an extra Sn atom in amorphous W2N, relaxed from the largest voids, mean over sites by PBEsol on r2SCAN geometries (remark: the same calculation in r2SCAN missed its lab check; a learned potential made the glass; an estimate, as the glass settled further at some sites; a lower path may be missing; the glass settled further at some sites; single hops understate the barrier to diffusion) => solution energy at the easiest hop's saddle (against bulk Sn) 3.73 eV